Computed values

When the (0001) surface of beta-Si3N4 (space group P63/m) (5.8 Å film) is calculated with LDA, the calculated VBM–CBM gap is 2.30 eV. When bulk Si3N4 (amorphous) is measured, the band gap is 5.0 eV (298 K). We ran PBE on a (111) slab of cubic disodium oxide (space group Fm-3m, #225) (9.6 Å thick film) and found that its conduction band minimum below the vacuum level is 1.03 eV. When a sheet of tetragonal iron monotelluride (space group P4/nmm, #129) (layer count 3) is calculated with rev-vdW-DF2, the mean nearest-neighbor separation is 2.560 Å, the distance between the outermost atomic planes is 16.76 Å and the mean interlayer spacing ⟨d⟩ is 6.540 Å. When a neutral Zn vacancy in LiNbO3-type ZnGeO3 (space group R3c) (40-atom cell) is calculated with PBEsol (remark: doubtful: the moment doesn't fit the electron count, so bands are partly filled on this k-mesh), the total magnetic moment per cell is 1.767 μ_B and the largest local spin magnetic moment μ_spin is 0.139 μ_B. We ran PBE on the (111) surface of antifluorite Mg2Sn (space group Fm-3m) (3.9 Å film) and found that its mean nearest-neighbor separation is 2.885 Å, its film thickness t from the outermost nuclear positions is 1.565 Å and its smallest interatomic separation is 2.885 Å. When γ-phosphorus(V) nitride is calculated with PBEsol (remark: doubtful), the orientationally averaged effective hole mass (harmonic average) is 1.002 m0. We ran EAM (force field) on a neutral Ru vacancy (VRu) in cubic ruthenium metal (space group Fm-3m, #225) (supercell size: 27 atoms, reference: pure elements) and found that its formation enthalpy is 1.92 eV. When a neutral missing N atom (VN) (next to 2 Nb and 4 Zr) in orthorhombic ZrNbN2 (space group Pmma, #51) (supercell size: 32 atoms, reference: pure elements) is calculated with revTPSS (remark: doubtful: it includes the strain energy of another functional's geometry), the formation enthalpy is 2.95 eV. When a neutral missing Sb atom (VSb) (site 3 of 3) in a sheet of BiSb3Te6 (supercell size: 20 atoms, reference: pure elements) is calculated with PBEsol, the formation enthalpy is 1.78 eV. We ran PBEsol on the (001) surface of orthorhombic LaScO3 (space group Pnma) (11.3 Å film) and found that its specific surface energy is 1.22 J/m². When orthorhombic titanium monosilicide (space group Cmmm, #65) (with +1.2% equibiaxial strain applied parallel to (100)) is calculated with PBEsol, the a-axis lattice constant is 3.570 Å, the b is 4.176 Å and the lattice parameter c is 3.831 Å. We ran PBEsol on Li2Pd3Pt9Cd2 (space group Fmm2) and found that its avg. distance from Pd to its 12 NNs is 2.759 Å.